According to r2SCAN+U, Ca3Fe2O6 (I4/mmm) has an energy separation to the next valence band of the same spin of 0.00 eV. At the r2SCAN meta-GGA level, Ba3MoO6 (P21/c) shows an average Bader volume per Ba atom of 23.7 Å3, an average Bader volume per Mo atom of 8.5 Å3 and an average Bader volume per O atom of 14.9 Å3. At the r2SCAN+rVV10 level, RbAg2ReBr8 (P-1) shows a shortest Re–Br distance of 2.49 Å, a shortest Ag–Br distance of 2.66 Å and a shortest Rb–Br distance of 3.36 Å. At the r2SCAN meta-GGA level, Li5TlO4 (P42/nmc) shows a shortest Li–O distance of 1.84 Å and a shortest Tl–O distance of 2.09 Å. According to r2SCAN+U, K4Np3MoO12 (C2/m) has an average Bader volume per K atom of 17.6 Å3, an average Bader volume per Np atom of 14.1 Å3, an average Bader volume per Mo atom of 13.0 Å3 and an average Bader volume per O atom of 14.4 Å3. According to r2SCAN meta-GGA, KEu(SO4)2·H2O (P21/c) has a μ0M of 0.37 T. At the r2SCAN+rVV10 level, VSe4 (C2/c) shows a Pugh ratio (K/G) of 2.06, a vl of 2.68 km/s, a transverse speed of sound of 1.45 km/s, an average elastic wave velocity vm of 1.62 km/s, a Debye characteristic temperature of 166 K and a minimum lattice thermal conductivity κ_min of 0.37 W/(m K). According to r2SCAN meta-GGA, Y2Pd3GaAl4 (P-4m2) has an absorption cross section per particle volume (C_abs/V) for a small sphere immersed in water, 400 to 700 nm of 25 μm²/μm³ and an absorption cross section per particle volume (C_abs/V) for a small sphere immersed in water, 700 to 1350 nm of 5.0 μm²/μm³. According to r2SCAN+rVV10, C10H10CdCl2N2S2 (C2/c) has an average N Bader charge of -1.34 e, an average H Bader charge of 0.19 e, an average Cd Bader charge of 1.03 e, an average C Bader charge of 0.15 e, an average S Bader charge of -0.18 e and an average Cl Bader charge of -0.69 e. According to r2SCAN meta-GGA, CeCm4O10 (I4/mmm) has a heat of formation with spin-orbit effects included of -3.203 eV atom⁻¹ and a N(EF) with SOC of 0.48 per eV per atom. According to r2SCAN meta-GGA, Mg3Pd2Al9 (Immm) has a real part of the dielectric function at 633 nm of -12 and an imaginary part of the dielectric constant at a wavelength of 633 nm of 39. According to r2SCAN meta-GGA, Co2TiSn (P63/mmc) has a per-atom electron population of the occupied Sn(5p) states of 3.3 and a band center ε_5p − EF of occupied Sn states of -4.03 eV.